First-principles data

## low-temperature argyrodite Li<sub>6</sub>PS<sub>5</sub>I
r2SCAN results
average ħω_LO: 40 meV

## tetragonal VTaCu<sub>6</sub>Se<sub>8</sub> (space group P-4m2)
r2SCAN results
average ħω_LO: 26 meV

## triclinic Ta<sub>2</sub>LaSrO<sub>3</sub>N<sub>3</sub> (space group P1)
r2SCAN results
average ħω_LO: 68 meV

## tetragonal LiRbS (space group P4/nmm)
r2SCAN results
average ħω_LO: 34 meV

## rhombohedral ScCu<sub>3</sub>S<sub>3</sub> (space group R-3)
r2SCAN results
average ħω_LO: 37 meV

## monoclinic lanthanum dititanate (space group C2/m)
r2SCAN results
average ħω_LO: 68 meV

## Ba3TiS5 (space group I4/mcm)
r2SCAN+rVV10 and r2SCAN results
average ħω_LO: 25 meV

## BaCaMgSbP (space group Cmc21)
r2SCAN+rVV10 and r2SCAN results
average ħω_LO: 26 meV